Computed values

Task: estimate the PBE+D3(BJ) result for ordered AlTe0.25Se0.25S0.5 (No. 156).
Answer: electron band mass 0.63 m₀

Q: What does DFT (PBEsol) give for LuYO3 (No. 156) ((0001) plane strained biaxially by +3%)?
A: The electron band mass is 0.39 m₀.

Task: estimate the rev-vdW-DF2 result for ZrPtS4 (P2/m).
Answer: electron band mass 0.41 m₀

Task: estimate the PBE+D3 result for Al2Ga2B3As7 (No. 119).
Answer: electron band mass 0.29 m₀

Q: What does PW91 give for a sheet of Ga2SeS?
A: The electron band mass is 0.19 m₀.

Q: What does r2SCAN meta-GGA give for LiAg3Al4O8 (C2)?
A: The electron band mass is 0.45 m₀.

Task: estimate the DFT (PBE) result for ordered Ge0.125Si0.875C (No. 156).
Answer: electron band mass 0.35 m₀

Q: What does r2SCAN+D3(BJ) give for Mo2SSe2Te (P21/m)?
A: The electron band mass is 0.67 m₀.

Q: What does DFT-LDA give for LiBPbO4 (No. 82)?
A: The electron band mass is 0.60 m₀.

Task: estimate the GLLB-SC result for ilmenite TiCdO3 (No. 148).
Answer: electron band mass 1.37 m₀

Task: estimate the DFT (PBEsol) result for ordered LiTa0.5Nb0.5O3 (No. 5) (under uniaxial strain of +3.6% in the [010] direction) (remark: doubtful).
Answer: electron band mass 2.27 m₀

Q: What does DFT (PBEsol) give for cubic perovskite HfPbO3 (P = 2 GPa)?
A: The electron band mass is 0.27 m₀.

Task: estimate the DFT (PBEsol) result for TiSiO4 (No. 113).
Answer: electron band mass 2.08 m₀

Q: What does DFT (PBE) give for CdS (No. 186)?
A: The electron band mass is 0.12 m₀.
When CdS (phase not stated) is measured, the electron mass is 0.2 m_e (isotropic).

Q: What does DFT-LDA give for ordered Sn0.2Si0.8C (No. 44) ((001) plane strained biaxially by +1%) (remark: doubtful)?
A: The electron band mass is 0.34 m₀.

Q: What does RPBE give for c-BN?
A: The electron band mass is 0.38 m₀.